{"formula": "HfZr5P6", "sg": "C2/m, No. 12", "case": "tungsten-on-zirconium substitution (site 3 of 3), 1 in every 15 substituted", "xc": "DFT-PBEsol", "substitution energy [eV]": 3.52}
{"formula": "TaPt5", "sg": "Cmmm, No. 65", "xc": "r²SCAN-L", "density of states within about 0.2 eV of the Fermi level [states/eV per atom]": 0.724}
{"formula": "Au3CuSn4", "sg": "P-3m1", "case": "neutral Au vacancy (site 4 of 4), 48-atom cell, from the pure elements", "xc": "PBEsol+D3(BJ)", "remark": "doubtful: it includes the strain energy of another functional's geometry", "defect formation energy [eV]": 0.98}
{"formula": "ZrPtGe(010) surface", "sg": "Pnma, No. 62", "case": "film 7.9 angstroms in thickness", "xc": "DFT-HSE06", "calculated band gap [eV]": 0.00}
{"formula": "SrSc2In3", "sg": "P4/mmm, No. 123", "case": "neutral scandium monovacancy, supercell size: 24 atoms, reference: pure elements", "xc": "OFR2", "remark": "doubtful: it includes the strain energy of another functional's geometry", "defect formation energy [eV]": 1.09}
{"formula": "WC-type NbN", "sg": "P-6m2, No. 187", "case": "antimony-on-niobium substitution, 1 in every 18 substituted", "xc": "DFT-HSE06", "density of states within about 0.4 eV of the Fermi level [states/eV per atom]": 0.051}
{"formula": "ZrNi2Si2", "sg": "I4/mmm, No. 139", "xc": "HSE12s", "density of states within about 0.4 eV of the Fermi level [states/eV per atom]": 0.367}
{"formula": "Ta2WMoSe8", "sg": "P1, No. 1", "case": "neutral molybdenum-on-selenium antisite (site 7 of 8), 24-atom supercell", "xc": "DFT-r2SCAN", "density of states within about 0.4 eV of the Fermi level [states/eV per atom]": 0.322}